Simulation summary

Crystal	Case	Theory	Remark	Lower limit of the common logarithm of the Ru(0001)-to-Al2O3 uptake-rate ratio at 150 °C	Lower limit of the common logarithm of the Ru(0001)-to-Al2O3 uptake-rate ratio at 250 °C	Lower limit of the common logarithm of the Ru(0001)-to-Al2O3 uptake-rate ratio at 350 °C	Upper limit of the common logarithm of the uptake rate on Ru(0001) divided by that on Al2O3, 150 °C	Upper limit of the common logarithm of the uptake rate on Ru(0001) divided by that on Al2O3, 250 °C	Upper limit of the common logarithm of the uptake rate on Ru(0001) divided by that on Al2O3, 350 °C
Ru(0001) (clean) vs. a-Al2O3 (7.2 OH nm⁻²)	initial uptake of tricarbonyl(trimethylenemethane)ruthenium after the inhibitor butanal (100 Pa; a layer with a one-molecule gap in each cell wherever it stays), gas-phase precursor at a pressure of 10 Pa	transition-state theory on rev-vdW-DF2//r2SCAN+rVV10 (no better than guessing on published processes)	this method missed its lab check on sticking probabilities; first steps on ideal surfaces, not a film's selectivity; one patch of a glass that a learned potential made; the limits are for a further step that takes 1 s or no time; the slab has a lower form; this approach missed its lab check on selectivity; uptake on Al2O3 is rough; uptake on Ru(0001) is rough	5.6	4.9	4.4	9.3	8.0	7.9